Calculated properties

r2SCAN+U+rVV10 predicts that Br4CsFeK (space group #2) has a hole mass (along b) of 17 m_e and a hole mass (at 7° from a) of 36 m_e.

r2SCAN+rVV10 predicts that C6H18Cl3InO3S3 (space group #2) has a hole mass (at 3° from a) of 2.4 m_e, a hole mass (at 16° from the normal to the ab plane) of 40 m_e and a hole mass (at 25° from the normal to the ac plane) of 42 m_e.

r2SCAN+rVV10 gives Mg(NO3)2·2H2O (space group #14) a hole mass (along c) of 4.6 m_e and a hole mass (along a) of 13 m_e.

r²SCAN predicts that KSr2F6 (space group Immm) has a hole mass (along b) of 1.5 m_e, a hole mass (along a) of 15 m_e and a hole mass (along c) of 46 m_e.

r²SCAN gives CaO6SnY2 (space group #148) a hole mass (in the ab plane) of 1.8 m_e and a hole mass (along c) of 3.4 m_e.

r²SCAN predicts that Ac3BiK4O8 (space group #166) has a hole mass (in the ab plane) of 1.6 m_e and a hole mass (along c) of 23 m_e.

r2SCAN+rVV10 gives C18H18Cl2O (space group #2) a hole mass (at 17° from [1−1−1]) of 14 m_e and a hole mass (at 7° from [101]) of 36 m_e.

r2SCAN+rVV10 predicts that GaI6In2Pu (space group #146) has a hole mass (in the ab plane) of 0.93 m_e and a hole mass (along c) of 2.0 m_e.